Calculated properties

compound, space group, theory, remark, K2LiScBr6–K2LiScI6 mixing energy (I4/m endmembers as reference) [meV per atom]
monoclinic K2LiScI5Br, "Cm, #8", HSE06, doubtful: it includes the strain energy of another functional's geometry, 2.630